Calculated properties

Task: estimate the rev-vdW-DF2 result for Si₃H₈* → SiH₃SiH₂SiH₂* + H* on Co/Si-terminated CoSi(100) with 1.9 (EtCp) per nm² already adsorbed (1.56 nm² cell) (remark: this method missed its lab check on clean surfaces' barriers; the barrier may be too low, as DFT didn't follow the whole path; the clean surface's cell may differ in width; the clean surface's value is doubtful).
Answer: transition-state energy relative to that on the clean surface, both referenced to the gas phase 0.82 eV